Calculated properties

Crystal; Space group; Functional; Average volume per atom [Å3/atom]
Ho2Ni2BeB6; Cmmm; r²SCAN; 10.2